First-principles data

Within r2SCAN meta-GGA, the (100) surface of SiTeS (P-1) is found to have a surface energy σ of 0.0 J/m².

The (010) surface of Na4SnGe2S6 (C2) was studied in r2SCAN meta-GGA, where its surface energy σ equals 0.2 J/m².

Within r2SCAN meta-GGA, the (1 1 0) surface of CrAl₃ (Pm3̄m) is found to have a surface energy σ of 1.4 J/m².

Within r2SCAN+rVV10, the (101̄0) surface of Co₃Te₈ (R3̄) is found to have a surface energy σ of 0.5 J/m².

The (1 0 0) surface of MnNi₆As (Fm3̄m) was studied in r2SCAN+rVV10, where its surface energy σ equals 2.4 J/m².

Within r2SCAN meta-GGA, the (1 0 1) surface of Bi₂MnScO₆ (C2/c) is found to have a surface energy σ of 0.9 J/m².

Within r2SCAN meta-GGA, the (011) surface of HgSnGeAsP (Pm) is found to have a surface energy σ of 0.6 J/m².

Within r2SCAN meta-GGA, the (101̄1) surface of Sc₂SbP (P6₃/mmc) is found to have a surface energy σ of 1.1 J/m².